Computed values

elementary step cyclo[CH<sub>2</sub>CH<sub>2</sub>CH<sub>2</sub>CH<sub>2</sub>CH<sub>2</sub>]* → cyclo[CH<sub>2</sub>CH<sub>2</sub>CH<sub>2</sub>CH<sub>2</sub>CH]* + H* on the Ni(111) surface / optB88-vdW//rev-vdW-DF2 (remark: the same calculation in rev-vdW-DF2 missed its lab check) / reaction barrier measured from the adsorbed reactant: 0.82 eV / apparent activation energy relative to the gas-phase reactant: 0.19 eV
C2* decomposition to 2 C* over rhodium (111) / rev-vdW-DF2 (remark: this method missed its lab check) / reaction barrier measured from the adsorbed reactant: 1.01 eV
the reaction SiBrI2* → SiBrI* + I* on Si-terminated TaSi2(10-12) / RPBE//rev-vdW-DF2 / reaction barrier measured from the adsorbed reactant: 0.11 eV
splitting of chemisorbed AlFI into adsorbed AlI and a fluorine adatom on Al-terminated Al<sub>3</sub>Ta(110) / r²SCAN+rVV10//rev-vdW-DF2 (remark: the same calculation in rev-vdW-DF2 missed its lab check) / reaction barrier measured from the adsorbed reactant: 0.75 eV
HBr_ad → Br_ad + H_ad on MoSi<sub>2</sub>(10-11) (hexagonal, Si termination) / r²SCAN+rVV10//rev-vdW-DF2 (remark: the same calculation in rev-vdW-DF2 missed its lab check) / reaction barrier measured from the adsorbed reactant: 0.05 eV / apparent activation energy relative to the gas-phase reactant: -0.24 eV
fragmentation of surface-bound Al(CH<sub>3</sub>CH(CH<sub>2</sub>)CH<sub>3</sub>)Br<sub>2</sub> into AlBr<sub>2</sub> and CH<sub>3</sub>CH(CH<sub>2</sub>)CH<sub>3</sub> adsorbates on the aluminum-terminated (110) facet of Al<sub>3</sub>Ti / optB88-vdW//rev-vdW-DF2 (remark: the same calculation in rev-vdW-DF2 missed its lab check) / reaction barrier measured from the adsorbed reactant: 0.47 eV / apparent activation energy relative to the gas-phase reactant: -1.56 eV
reaction Ru(EtCp)* → Ru* + (EtCp)* on Ru(10-15) / r²SCAN+rVV10//rev-vdW-DF2 (remark: the same calculation in rev-vdW-DF2 missed its lab check) / reaction barrier measured from the adsorbed reactant: 1.12 eV
detachment of CH<sub>3</sub> from surface-bound Al(CH<sub>3</sub>), with both CH<sub>3</sub> and Al staying adsorbed, on Al/Ni-terminated NiAl(110) / rev-vdW-DF2 (remark: this method missed its lab check) / reaction barrier measured from the adsorbed reactant: 1.47 eV